Calculations on a surface Co atom (bonded to 9 Co, and to Cl and Mo of the adsorbate; 0.1 Å above the adsorbate-free surface's top heavy atom) beside reacted MoO2Cl2 (split into ClMoO2 (on Co) and Cl (on Co)) on bare Co(0001) (coverage 1.19 per nm²) with r2SCAN ΔSCF on r2SCAN+rVV10 geometries (remark: its lab check passed, but had no case like this; other products may be lower; about the mean of a spin-split line) yield a Co 2p3/2 CLS relative to the substrate component of -0.13 eV, an initial-state term of ΔE_B(Co 2p3/2) relative to the substrate line of -0.15 eV and a final-state term of ΔE_B(Co 2p3/2) relative to the substrate peak of 0.02 eV.

With RPBE ΔSCF on r2SCAN+rVV10 geometries, we obtain for a surface Co atom (bonded to 7 Si, and to Si of the adsorbate; 0.5 Å below the adsorbate-free surface's top heavy atom; one of 2 alike) beside reacted trisilylamine (split into H7NSi3 (on Co and Si), H (on Co) and H (on Co and Si)) on bare CoSi2(111) slab whose topmost trilayer is Si–Co–Si (at a coverage of 0.91/nm²) (remark: its lab check passed, but had no case like this; other products may be lower) a Co 2p3/2 CLS relative to the substrate component of 0.30 eV.